Simulation summary

Formula  Space group  Case  Functional  Remark  ⁷⁵As A-tensor principal value closest to zero [MHz]  Principal HFCC A(⁷⁵As), intermediate in magnitude [MHz]  Largest-magnitude principal value of the ⁷⁵As hyperfine tensor [MHz]
zinc-blende gallium(III) arsenide  F-43m  vacancy-S pair (VGa–SAs), charge -1, spin 1/2, about Cs symmetry, nucleus: As with 4 Ga at 2.45 to 2.47 Å, 4.17 Å from the atom with the most spin, mean of 2 alike  HSE06  the isotropic part lacks core polarization; in a test radical the isotropic part was over 25% off the all-electron value  -2.35  -2.59  23.7